First-principles data

ScPtCuZn [F-43m] by LDA → volume per atom 14.5 Å^3/atom
K2SiS3 [C2/m, monoclinic] by PBEsol → volume per atom 26.7 Å^3/atom
HfPtVS6 [P312, trigonal] by r2SCAN+D3(BJ) → volume per atom 19.9 Å^3/atom
NaGeBi [P63mc, hexagonal] by PBEsol → volume per atom 29.2 Å^3/atom
Mo2IrAg2Pt3 [Pmm2, orthorhombic] by PBEsol → volume per atom 15.2 Å^3/atom
MnNi5 [P-62m, hexagonal] by PBEsol → volume per atom 10.7 Å^3/atom
C2H4S2 [Pna21, orthorhombic], at p = 3 GPa by HSE06+D3 → volume per atom 11.5 Å^3/atom
Pb2CdSnTe4 [P4/mmm, tetragonal], P4mm configuration, 57% heteroatomic pairs by PET-MAD-S 1.6 (machine-learned potential) → volume per atom 32.8 Å^3/atom